Computed values

compound & space group & case & functional & remark & result \\
\hline
Bi2OS2 & - & Si substituting for Bi (4-fold site) in a sheet, 1 in 8 & HSE03 & doubtful & work function Φ 3.52 eV \\
C15 LaRu$_2$ & - & - & LDA & - & density of electronic states g(E) within roughly 0.4 eV on either side of the Fermi level 1.367 states/eV per atom \\
wurtzite lithium chloride (10-10) surface & - & 3.4 Å film & HSE06 & - & E$_{vac}$ − E$_{CBM}$ 1.40 eV \\
ZrWN$_2$ & No. 187 & - & PBEsol & - & a-axis lattice constant 3.642 Å; c-axis lattice parameter 4.376 Å \\